* Mn-Pt-In compound Mn2Pt5In in Pbam: r2SCAN meta-GGA density of states at the Fermi level 0.29 per eV per atom
* Zr-V-Fe-Co compound Zr2V2FeCo in Amm2: r2SCAN meta-GGA density of states at the Fermi level 0.87 per eV per atom
* Ba2Ag5Zn3 in P-4m2: r2SCAN meta-GGA density of states at the Fermi level 0.35 per eV per atom
* Ta2FePd in P4/mmm: r2SCAN meta-GGA density of states at the Fermi level 0.58 per eV per atom
* uranium copper germanide UCu2Ge2 in I4/mmm: r2SCAN meta-GGA density of states at the Fermi level 0.37 per eV per atom
* Mn-Pd-Au compound Mn3Pd2Au in P4/mmm: r2SCAN meta-GGA density of states at the Fermi level 0.24 per eV per atom
* B2 LiTl: r2SCAN meta-GGA density of states at the Fermi level 0.33 per eV per atom
* neodymium palladium phosphide NdPdP in P63/mmc: r2SCAN meta-GGA density of states at the Fermi level 0.30 per eV per atom